| formula | system | functional | remark | result |
|---|---|---|---|---|
| clean (110) facet of W | reaction MoCl5 → MoCl4* + Cl* at a full inhibitor layer of FC6H4NH2 (bound by FC6H4NH2 → C6H5NF* + ½ H2; 2.7 per nm²), less one molecule per cell,, in-plane cell area 1.48 nm², pressure of the gas 10 Pa | transition-state theory on rev-vdW-DF2//r2SCAN+rVV10 | not checked against measurements; the inhibitors move aside, over an unknown barrier; with estimated vibrations | log10 of the net turnover frequency in s⁻¹ at 250 °C, neglecting competing reactions 4.1; log10 of the net turnover frequency in s⁻¹ at 400 °C, neglecting competing reactions 4.1; log10 of the net turnover frequency in s⁻¹ at 550 °C, neglecting competing reactions 4.0 |
| TiN(111) capped with a complete F layer in place of the next N layer | reaction MoOCl4 → MoCl4* + O* (in which further bonds part too), in-plane cell area 0.93 nm², pressure of the gas 10 Pa | transition-state theory on r2SCAN+rVV10 | this method missed its lab check on sticking probabilities; a structure isn't fully relaxed; includes a rearrangement of the surface; its electronic state is in doubt; other bonds change too; the path was followed in a higher electronic state; the saddle may be that of another motion | log10 of the net turnover frequency in s⁻¹ at 150 °C, neglecting competing reactions 4.2; log10 of the net turnover frequency in s⁻¹ at 250 °C, neglecting competing reactions 4.2; log10 of the net turnover frequency in s⁻¹ at 350 °C, neglecting competing reactions 4.1; log10 of the net turnover frequency in s⁻¹ at 450 °C, neglecting competing reactions 4.1 |
| amorphous InGaZnO4 with 6.9 OH per nm² | reaction O-H* + Ru(EtCp)2 → O-Ru(EtCp)* + EtCpH (Ru(EtCp)2 = bis(ethylcyclopentadienyl)ruthenium) at a full inhibitor layer of aniline (bound by aniline + OH* → C6H6N* + H2O; 4.3 per nm²), less one molecule per cell,, 1.16 nm² cell, gas at 10 Pa | transition-state theory on rev-vdW-DF2//r2SCAN+rVV10 | not checked against measurements; a spectator ligand has slipped on or left its metal; an upper limit; assumes that the by-product leaves freely; crowded by its periodic images; from a constrained structure, not a true saddle; one patch of a glass that a learned potential made; the final products' energy is unknown; the slab has a lower form; with estimated vibrations | log10 of the net turnover frequency in s⁻¹ at 150 °C, neglecting competing reactions -34.0; log10 of the net turnover frequency in s⁻¹ at 250 °C, neglecting competing reactions -27.8; log10 of the net turnover frequency in s⁻¹ at 350 °C, neglecting competing reactions -23.6 |
| amorphous HfO2 with 6.7 OH per nm² | reaction O-H* + HfCl4 → O-HfCl3* + HCl at a full inhibitor layer of butyl(dimethylamino)dimethylsilane (bound by SiMe2(nBu)(NMe2) + H* → SiC6H15* + C2H7N; 2.5 per nm²), less one molecule per cell,, 1.19 nm² cell, gas at 10 Pa | transition-state theory on HSE06-D3(BJ)//r2SCAN+rVV10 | not checked against measurements; one patch of a glass that a learned potential made; with estimated vibrations | log10 of the net turnover frequency in s⁻¹ at 150 °C, neglecting competing reactions 0.4; log10 of the net turnover frequency in s⁻¹ at 250 °C, neglecting competing reactions 2.8; log10 of the net turnover frequency in s⁻¹ at 350 °C, neglecting competing reactions 3.9 |
| amorphous Al2O3 surface with an OH density of 7.2 nm⁻² | reaction [C8H17O3P]H* + MoO2Cl2 → [C8H17O3P]MoO2Cl* + HCl at a full inhibitor layer of octylphosphonic acid (bound by OctPO3H2 → OctPO3H2*; 4.5 per nm²), in-plane cell area 1.11 nm², pressure of the gas 10 Pa | transition-state theory on HSE06-D3(BJ)//r2SCAN+rVV10 | not checked against measurements; a chelated product may be lower; from a constrained structure, not a true saddle; one patch of a glass that a learned potential made; the constraint may raise the top; the products lie above the transition state; the reference layer relaxed to a lower form; the slab has a lower form; with estimated vibrations | log10 of the net turnover frequency in s⁻¹ at 250 °C, neglecting competing reactions -10.0; log10 of the net turnover frequency in s⁻¹ at 400 °C, neglecting competing reactions -7.8; log10 of the net turnover frequency in s⁻¹ at 550 °C, neglecting competing reactions -6.4 |
| hydroxyl-covered hexagonal La2O3(0001) (OH coverage 10.0 nm⁻²) | reaction MoO2Cl2 → MoO2Cl* + Cl* at a full inhibitor layer of aniline (bound by aniline + OH* → C6H6N* + H2O; 3.3 per nm²), in-plane cell area 1.20 nm², pressure of the gas 10 Pa | transition-state theory on rev-vdW-DF2//r2SCAN+rVV10 | not checked against measurements; from a constrained structure, not a true saddle; other bonds change too; the constraint may raise the top; the product can fall back, so it assumes a further step that takes 1 s; the slab has a lower form; the surface has many forms, and lower ones may exist; with estimated vibrations | log10 of the net turnover frequency in s⁻¹ at 250 °C, neglecting competing reactions -4.6; log10 of the net turnover frequency in s⁻¹ at 400 °C, neglecting competing reactions -6.5; log10 of the net turnover frequency in s⁻¹ at 550 °C, neglecting competing reactions -7.9 |
| amorphous Si2N2O surface model with NH2, OH and NH groups at respective areal densities of 1.7, 3.4 and 3.4 nm⁻² | reaction N-H* + Ru(EtCp)2 → N-Ru(EtCp)* + EtCpH (Ru(EtCp)2 = bis(ethylcyclopentadienyl)ruthenium) at a full inhibitor layer of (dimethylamino)trimethylsilane (bound by SiMe3(NMe2) + H* → SiC3H9* + C2H7N; 2.5 per nm²), in-plane cell area 1.18 nm², pressure of the gas 10 Pa | transition-state theory on ωB97M-V//r2SCAN+rVV10 | not checked against measurements; a higher saddle may lie on the way; from a constrained structure, not a true saddle; its edge-sharing tetrahedra may be unusually reactive; one patch of a glass that a learned potential made; the slab has a lower form; with estimated vibrations | log10 of the net turnover frequency in s⁻¹ at 150 °C, neglecting competing reactions -34.8; log10 of the net turnover frequency in s⁻¹ at 250 °C, neglecting competing reactions -28.5; log10 of the net turnover frequency in s⁻¹ at 350 °C, neglecting competing reactions -24.1 |
| amorphous Si3N4 with 4.3 NH2 and 4.3 NH per 100 Å² of surface | reaction Ru(acac)2(CO)2 → Ru(acac)2(CO)* + CO (Ru(acac)2(CO)2 = bis(acetylacetonato)dicarbonylruthenium), in-plane cell area 2.33 nm², pressure of the gas 10 Pa | transition-state theory on optB88-vdW//r2SCAN+rVV10 | r2SCAN+rVV10 missed its lab check on sticking probabilities; its edge-sharing tetrahedra may be unusually reactive; one patch of a glass that a learned potential made; the saddle may be that of another motion; the slab has a lower form; with estimated vibrations | log10 of the net turnover frequency in s⁻¹ at 150 °C, neglecting competing reactions -13.8; log10 of the net turnover frequency in s⁻¹ at 250 °C, neglecting competing reactions -12.1; log10 of the net turnover frequency in s⁻¹ at 350 °C, neglecting competing reactions -10.9; log10 of the net turnover frequency in s⁻¹ at 450 °C, neglecting competing reactions -10.0 |
| methylated amorphous SiO2 with 2.8 Si-CH3/nm² and 1.4 OH/nm² (model of SiOCH) | reaction O-H* + Si(NCO)4 → O-Si(NCO)3* + HNCO, in-plane cell area 1.45 nm², pressure of the gas 10 Pa | transition-state theory on HSE06-D3(BJ)//r2SCAN+rVV10 | r2SCAN+rVV10 missed its lab check on sticking probabilities; one patch of a glass that a learned potential made; the slab may have a lower form | log10 of the net turnover frequency in s⁻¹ at 150 °C, neglecting competing reactions -8.1; log10 of the net turnover frequency in s⁻¹ at 250 °C, neglecting competing reactions -7.1; log10 of the net turnover frequency in s⁻¹ at 350 °C, neglecting competing reactions -6.4; log10 of the net turnover frequency in s⁻¹ at 450 °C, neglecting competing reactions -5.9 |
| bare Pt(111) | reaction Hf(MeCp)2Me(OMe) → Hf(MeCp)2(OMe)* + Me* (Hf(MeCp)2Me(OMe) = methoxo(methyl)bis(methylcyclopentadienyl)hafnium), 1.07 nm² cell, gas at 10 Pa | transition-state theory on rev-vdW-DF2//r2SCAN+rVV10 | this method missed its lab check on sticking probabilities; a higher saddle may lie on the way; an approximate top, which may be no true saddle; its electronic state is in doubt; the saddle may be that of another motion; with estimated vibrations | log10 of the net turnover frequency in s⁻¹ at 150 °C, neglecting competing reactions 4.1; log10 of the net turnover frequency in s⁻¹ at 250 °C, neglecting competing reactions 4.1; log10 of the net turnover frequency in s⁻¹ at 350 °C, neglecting competing reactions 4.0; log10 of the net turnover frequency in s⁻¹ at 450 °C, neglecting competing reactions 4.0 |
| clean (111) facet of Cu | reaction [C6H6N]* + TiBr4 → Br* + [C6H6N]TiBr3 at a full inhibitor layer of aniline (bound by aniline → C6H6N* + ½ H2; 5.4 per nm²), less one molecule per cell,, in-plane cell area 1.48 nm², pressure of the gas 10 Pa | transition-state theory on optB88-vdW//r2SCAN+rVV10 | not checked against measurements; a lower path may exist; from a constrained structure, not a true saddle; the top may be a constrained point on the way into the layer; with estimated vibrations | log10 of the net turnover frequency in s⁻¹ at 250 °C, neglecting competing reactions -11.3; log10 of the net turnover frequency in s⁻¹ at 400 °C, neglecting competing reactions -8.8; log10 of the net turnover frequency in s⁻¹ at 550 °C, neglecting competing reactions -7.2 |
| bare W-terminated WC(0001) | reaction Hf(NMe2)4 → C8H23HfN4* + H* (by C-H scission; Hf(NMe2)4 = tetrakis(dimethylamido)hafnium) at a full inhibitor layer of aniline (bound by aniline → C6H6N* + ½ H2; 3.4 per nm²), less one molecule per cell,, in-plane cell area 0.88 nm², pressure of the gas 10 Pa | transition-state theory on optB88-vdW//r2SCAN+rVV10 | not checked against measurements; assumes that the H is carried off; crowded by its periodic images; the layer has a lower form; with estimated vibrations | log10 of the net turnover frequency in s⁻¹ at 150 °C, neglecting competing reactions 3.9; log10 of the net turnover frequency in s⁻¹ at 250 °C, neglecting competing reactions 2.3; log10 of the net turnover frequency in s⁻¹ at 350 °C, neglecting competing reactions 0.8 |